Simulation summary

orthorhombic AuC4N3 (Ima2); HSE06+BSE; lowest direct exciton binding energy: 1.430 eV; energy of the lowest optically active exciton: 3.204 eV; real part of the complex refractive index at 589 nm with excitonic effects: 2.239
rhombohedral Ag3TiF7 (R3m); G0W0+BSE; lowest direct exciton binding energy: 1.107 eV; energy of the lowest optically active exciton: 2.651 eV
ZrSiO4 (I-4m2); HSE06+BSE; lowest direct exciton binding energy: 0.710 eV; energy of the lowest optically active exciton: 4.510 eV; real part of the complex refractive index at 589 nm with excitonic effects: 1.983 [experimental value: ZrSiO4 (zircon, I41/amd): refractive index 1.925 (at 589 nm)]
rhombohedral TlSbF6 (R-3m); G0W0+BSE; lowest direct exciton binding energy: 2.083 eV; energy of the lowest optically active exciton: 6.451 eV; real part of the complex refractive index at 589 nm with excitonic effects: 1.563
tetragonal KLaF4 (P4/mmm); HSE06+BSE (remark: doubtful); lowest direct exciton binding energy: 2.371 eV; energy of the lowest optically active exciton: 7.012 eV; real part of the complex refractive index at 589 nm with excitonic effects: 1.574
cubic CdSnF6 (Fm-3m), at 16 GPa; HSE06+BSE; lowest direct exciton binding energy: 1.164 eV; real part of the complex refractive index at 589 nm with excitonic effects: 1.486
monoclinic CsLiMgO2 (C2/m); HSE06+BSE; lowest direct exciton binding energy: 0.475 eV; energy of the lowest optically active exciton: 4.595 eV; real part of the complex refractive index at 589 nm with excitonic effects: 1.909
trigonal AlB5N6 (P3m1), +2.25% biaxial strain in the (0001) plane; HSE06+BSE; lowest direct exciton binding energy: 0.743 eV; energy of the lowest optically active exciton: 5.923 eV; real part of the complex refractive index at 589 nm with excitonic effects: 2.154
orthorhombic AgNCO (Cmcm); G0W0+BSE; lowest direct exciton binding energy: 0.638 eV; real part of the complex refractive index at 589 nm with excitonic effects: 2.187
CsLaS2 (R3m); HSE06+BSE (remark: doubtful); lowest direct exciton binding energy: 0.498 eV; energy of the lowest optically active exciton: 3.123 eV; real part of the complex refractive index at 589 nm with excitonic effects: 2.399
trigonal KInMoWO8 (P3m1); HSE06+BSE; lowest direct exciton binding energy: 2.526 eV; energy of the lowest optically active exciton: 3.924 eV; real part of the complex refractive index at 589 nm with excitonic effects: 1.833
tetragonal Ba3SiO5 (I4/mcm); HSE06+BSE; lowest direct exciton binding energy: 0.593 eV; real part of the complex refractive index at 589 nm with excitonic effects: 1.980
monoclinic LaYTa2O8 (P2), -2.4% biaxial strain in the (001) plane; HSE06+BSE (remark: doubtful); lowest direct exciton binding energy: 0.987 eV; energy of the lowest optically active exciton: 5.091 eV; real part of the complex refractive index at 589 nm with excitonic effects: 2.187
AcKSe2 (R-3m); HSE06+BSE; lowest direct exciton binding energy: 0.482 eV; energy of the lowest optically active exciton: 3.141 eV; real part of the complex refractive index at 589 nm with excitonic effects: 2.504
hexagonal NaCaLuH6 (P-6), -1.5% biaxial strain in the (0001) plane, other dimensions held; HSE06+BSE (remark: doubtful); lowest direct exciton binding energy: 0.484 eV; energy of the lowest optically active exciton: 4.266 eV; real part of the complex refractive index at 589 nm with excitonic effects: 2.349
trigonal AcScTeO6 (P312); HSE06+BSE; lowest direct exciton binding energy: 0.741 eV; real part of the complex refractive index at 589 nm with excitonic effects: 1.960